Calculated properties

According to PBEsol+U, copper divanadate (space group #43) (remark: signs depend on the cell's orientation) has a piezoelectric stress coefficient (e15) of 0.22 C/m², a piezoelectric stress coefficient (e24) of 0.08 C/m², a piezoelectric stress coefficient (e31) of 0.13 C/m², a piezoelectric stress coefficient (e32) of 0.63 C/m² and a piezoelectric stress coefficient (e33) of 0.51 C/m².

At the DFT-r2SCAN level, Sr3Al3TaSi2O14 (space group P321) (remark: signs depend on the cell's orientation) shows a piezoelectric stress coefficient (e11) of -0.43 C/m² and a piezoelectric stress coefficient (e14) of 0.04 C/m².

According to DFT-r2SCAN, Sc4C3 (space group #220) (remark: signs depend on the cell's orientation) has a piezoelectric stress coefficient (e14) of 1.31 C/m².

According to r²SCAN+rVV10 and r²SCAN, BaAu2SiS4 (space group #23) (remark: signs depend on the cell's orientation) has a piezoelectric stress coefficient (e14) of 0.12 C/m², a piezoelectric stress coefficient (e25) of -0.14 C/m² and a piezoelectric stress coefficient (e36) of -0.11 C/m².

At the DFT-r2SCAN level, LaP3O9·3H2O (space group #174) (remark: signs depend on the cell's orientation) shows a piezoelectric stress coefficient (e11) of -0.15 C/m² and a piezoelectric stress coefficient (e22) of 0.11 C/m².

At the r²SCAN+U+rVV10 and HSE06 level, InSnVF6 (space group #1) (remark: signs depend on the cell's orientation) shows a piezoelectric stress coefficient (e21) of -0.01 C/m², a piezoelectric stress coefficient (e22) of -0.24 C/m², a piezoelectric stress coefficient (e23) of 0.04 C/m², a piezoelectric stress coefficient (e24) of 0.00 C/m², a piezoelectric stress coefficient (e25) of 0.26 C/m² and a piezoelectric stress coefficient (e26) of 0.19 C/m².

At the r²SCAN+rVV10 and r²SCAN level, TeF4 (space group P212121) (remark: signs depend on the cell's orientation) shows a piezoelectric stress coefficient (e14) of 0.02 C/m², a piezoelectric stress coefficient (e25) of 0.35 C/m² and a piezoelectric stress coefficient (e36) of 0.14 C/m².

At the r²SCAN+rVV10 and r²SCAN level, Mg2TeSe (space group #8) (remark: signs depend on the cell's orientation) shows a piezoelectric stress coefficient (e11) of 0.22 C/m², a piezoelectric stress coefficient (e12) of -0.08 C/m², a piezoelectric stress coefficient (e13) of -0.11 C/m², a piezoelectric stress coefficient (e15) of 0.08 C/m², a piezoelectric stress coefficient (e24) of -0.17 C/m² and a piezoelectric stress coefficient (e26) of -0.08 C/m².

At the DFT-r2SCAN level, Cu2CdSiTe2S2 (space group #42) (remark: signs depend on the cell's orientation) shows a piezoelectric stress coefficient (e15) of -0.18 C/m², a piezoelectric stress coefficient (e24) of 0.21 C/m², a piezoelectric stress coefficient (e31) of -0.01 C/m², a piezoelectric stress coefficient (e32) of 0.09 C/m² and a piezoelectric stress coefficient (e33) of 0.21 C/m².

According to r²SCAN+rVV10 and r²SCAN, SrAu2GeSe4 (space group #23) (remark: signs depend on the cell's orientation) has a piezoelectric stress coefficient (e14) of 0.40 C/m², a piezoelectric stress coefficient (e25) of 0.11 C/m² and a piezoelectric stress coefficient (e36) of 0.97 C/m².

At the DFT-r2SCAN level, ScAlN2 (space group #26) (remark: signs depend on the cell's orientation) shows a piezoelectric stress coefficient (e15) of 0.16 C/m², a piezoelectric stress coefficient (e24) of 0.18 C/m², a piezoelectric stress coefficient (e31) of 0.73 C/m², a piezoelectric stress coefficient (e32) of 0.88 C/m² and a piezoelectric stress coefficient (e33) of -3.20 C/m².

At the r²SCAN+rVV10 and r²SCAN level, AgZnGaTe3 (space group #8) (remark: signs depend on the cell's orientation) shows a piezoelectric stress coefficient (e31) of 0.03 C/m², a piezoelectric stress coefficient (e32) of 0.04 C/m², a piezoelectric stress coefficient (e33) of 0.03 C/m² and a piezoelectric stress coefficient (e35) of 0.00 C/m².

At the DFT-r2SCAN level, orthorhombic zinc tin nitride (space group #33) (remark: signs depend on the cell's orientation) shows a piezoelectric stress coefficient (e15) of -0.35 C/m², a piezoelectric stress coefficient (e24) of -0.32 C/m², a piezoelectric stress coefficient (e31) of -0.47 C/m², a piezoelectric stress coefficient (e32) of -0.50 C/m² and a piezoelectric stress coefficient (e33) of 0.94 C/m².

At the r²SCAN and PBEsol+U level, AgCrHfS4 (space group #8) (remark: signs depend on the cell's orientation) shows a piezoelectric stress coefficient (e31) of 0.41 C/m², a piezoelectric stress coefficient (e32) of 0.19 C/m², a piezoelectric stress coefficient (e33) of -0.24 C/m² and a piezoelectric stress coefficient (e35) of -0.15 C/m².

At the DFT-r2SCAN level, MgZn3O4 (space group #8) (remark: signs depend on the cell's orientation) shows a piezoelectric stress coefficient (e31) of -0.78 C/m², a piezoelectric stress coefficient (e32) of 0.30 C/m², a piezoelectric stress coefficient (e33) of 0.44 C/m² and a piezoelectric stress coefficient (e35) of -0.17 C/m².

According to r²SCAN+rVV10 and r²SCAN, AgGaSnSe4 (space group I-4) (remark: signs depend on the cell's orientation) has a piezoelectric stress coefficient (e14) of 0.17 C/m², a piezoelectric stress coefficient (e15) of -0.03 C/m², a piezoelectric stress coefficient (e31) of 0.03 C/m² and a piezoelectric stress coefficient (e36) of 0.15 C/m².

According to r²SCAN+rVV10 and r²SCAN, MgCdSeS (space group R3m) (remark: signs depend on the cell's orientation) has a piezoelectric stress coefficient (e15) of 0.12 C/m², a piezoelectric stress coefficient (e22) of 0.22 C/m², a piezoelectric stress coefficient (e31) of 0.16 C/m² and a piezoelectric stress coefficient (e33) of -0.34 C/m².

At the DFT-r2SCAN level, Zr3Ni4Bi2Sb2 (space group #121) (remark: signs depend on the cell's orientation) shows a piezoelectric stress coefficient (e14) of -0.10 C/m² and a piezoelectric stress coefficient (e36) of -0.08 C/m².

According to DFT-r2SCAN, YScGe2O7 (space group #5) (remark: signs depend on the cell's orientation) has a piezoelectric stress coefficient (e34) of -1.08 C/m² and a piezoelectric stress coefficient (e36) of 0.41 C/m².

According to r²SCAN+rVV10 and r²SCAN, Ba4Si2Te5Se3 (space group #1) (remark: signs depend on the cell's orientation) has a piezoelectric stress coefficient (e21) of -0.02 C/m², a piezoelectric stress coefficient (e22) of 0.00 C/m², a piezoelectric stress coefficient (e23) of 0.01 C/m², a piezoelectric stress coefficient (e24) of -0.03 C/m², a piezoelectric stress coefficient (e25) of -0.02 C/m² and a piezoelectric stress coefficient (e26) of 0.00 C/m².

At the DFT-r2SCAN level, Ba2GeSi3O10 (space group P21) (remark: signs depend on the cell's orientation) shows a piezoelectric stress coefficient (e14) of 0.01 C/m², a piezoelectric stress coefficient (e16) of 0.02 C/m², a piezoelectric stress coefficient (e21) of 0.01 C/m², a piezoelectric stress coefficient (e22) of -0.04 C/m², a piezoelectric stress coefficient (e23) of -0.02 C/m² and a piezoelectric stress coefficient (e25) of 0.03 C/m².

According to DFT-r2SCAN, BiTiNbO6 (space group #1) (remark: signs depend on the cell's orientation) has a piezoelectric stress coefficient (e21) of 0.19 C/m², a piezoelectric stress coefficient (e22) of 1.06 C/m², a piezoelectric stress coefficient (e23) of 0.24 C/m², a piezoelectric stress coefficient (e24) of -0.55 C/m², a piezoelectric stress coefficient (e25) of 0.18 C/m² and a piezoelectric stress coefficient (e26) of -0.09 C/m².

According to DFT-r2SCAN, tetragonal lead(II) titanate (remark: signs depend on the cell's orientation) has a piezoelectric stress coefficient (e15) of 3.12 C/m², a piezoelectric stress coefficient (e31) of 1.54 C/m² and a piezoelectric stress coefficient (e33) of 2.61 C/m². Measurements on PbTiO3 (P4mm) find a piezoelectric coefficient e15 of 4.4 C/m² (tetragonal), a piezoelectric coefficient e31 of 2.9 C/m² (single crystal, Brillouin scattering) and a piezoelectric coefficient e33 of 6.5 C/m² (tetragonal, poled ceramic with small amounts of dopants).

At the DFT-r2SCAN level, MgNb4O10 (space group #1) (remark: signs depend on the cell's orientation) shows a piezoelectric stress coefficient (e11) of -0.40 C/m², a piezoelectric stress coefficient (e12) of -0.09 C/m², a piezoelectric stress coefficient (e13) of 0.10 C/m², a piezoelectric stress coefficient (e14) of -0.35 C/m², a piezoelectric stress coefficient (e15) of 0.24 C/m² and a piezoelectric stress coefficient (e16) of -0.53 C/m².